Calculated properties

| formula | space group | functional | γ_surf [J/m²] |
|---|---|---|---|
| ordered ZnBe4Se3.5S1.5(12-3) | P1, triclinic | r2SCAN+rVV10 | 0.70 |
| ordered InSb0.25As0.75(230) | Pmn21, orthorhombic | r2SCAN meta-GGA | 0.46 |